DFT results

[a photodiode's simulation (drift-diffusion, with HSE06's gap and AMSET on r2SCAN's bands)] Na4O6TeZn (space group C2, monoclinic): photodiode bandwidth = 2.43 GHz, bandwidth-efficiency product = 2.43 GHz, saturation current density = 124.5 A/cm², quantum efficiency at 248 nm = 100 %